Calculated properties

Ba₂BiO₆Rh (space group Fm3̄m)
functional: r2SCAN
magnetization M: 0.2 μB/atom